{"compound": "orthorhombic ScB2C2", "space_group": "Pbam, no. 55", "method": "r²SCAN", "wavelength (dip in reflectance) [nm]": 510, "reflectance (dip in reflectance) [%]": 23}
{"compound": "triclinic scandium selenide ScSe2", "space_group": "P-1, no. 2", "method": "r2SCAN+rVV10", "energy above hull [meV/atom]": 107, "cohesive energy [eV/atom]": 4.75, "density [g/cm³]": 4.46}
{"compound": "tetragonal CeAgNSe", "space_group": "P4/nmm, no. 129", "method": "r²SCAN", "quadrupole coupling size (N) [MHz]": 0.221, "highest NQR line (N) [MHz]": 0.165, "field gradient Vzz (Se) [×10²¹ V/m²]": 12.0, "field gradient's asymmetry (Se)": 0.00}
{"compound": "trigonal Ni4B2S6O25", "space_group": "P-3, no. 147", "method": "r2SCAN+U", "bulk modulus [GPa]": 69}
{"compound": "monoclinic BaBON", "space_group": "P21/c, no. 14", "method": "r²SCAN", "electrons per atom (filled shells, N 2p)": 4.4, "band centre from the valence band top (filled shells, N 2p) [eV]": -2.41}
{"compound": "monoclinic Rb2TlTeSe", "space_group": "P21/m, no. 11", "method": "r2SCAN+rVV10", "nearest neighbours (Tl–Se) [Å]": 2.69, "nearest neighbours (Tl–Te) [Å]": 3.04, "nearest neighbours (Rb–Se) [Å]": 3.37}
{"compound": "monoclinic cesium lithium protactinium telluride CsLiPaTe3", "space_group": "P21/m, no. 11", "method": "HSE", "theoretical band gap [eV]": 2.2}
{"compound": "monoclinic BiGa2O2(AsO4)", "space_group": "C2/c, no. 15", "method": "r²SCAN", "distance to the next valence band [eV]": 0.11}